Computed values

crystal	space group	theory	magnetic moment per atom [μ_B/atom]
PaIr3B2	P4/mmm	r2SCAN	0.00